Simulation summary

[r2SCAN+rVV10] monoclinic Gd3CI3(100) slab (P2_1/m), outermost layer 2 I, subsurface Gd, from the bulk band edges: electron affinity χ = 3.09 eV
[r2SCAN with HSE06 band edges] Ga3AlO6 (R-3), interstitial O: number of singly occupied orbitals in the +2 charge state = 2, number of singly occupied orbitals in the +1 charge state = 1, number of singly occupied orbitals in the 0 charge state = 0.00, number of singly occupied orbitals in the -2 charge state = 0.00